Computed values

| formula | symmetry | method | result |
|---|---|---|---|
| LaCu3Cr4O12 | Im-3 | r²SCAN+U | position of the highest-frequency peak in the oxygen NQR spectrum 1.54 MHz |
| Ba2InSbO6 | Fm-3m | r²SCAN | position of the highest-frequency peak in the oxygen NQR spectrum 2.03 MHz |
| HgRh2S4 | Fd-3m | r²SCAN | position of the highest-frequency peak in the sulfur NQR spectrum 2.09 MHz |
| O6 Rh1 Sr2 Zr1 | No. 225 | r²SCAN | position of the highest-frequency peak in the oxygen NQR spectrum 1.17 MHz |